At the DFT (PBEsol) level, Pb3Hg3S2Se4 (P-3m1, No. 164) shows a theoretical electronic band gap of 0.0 eV.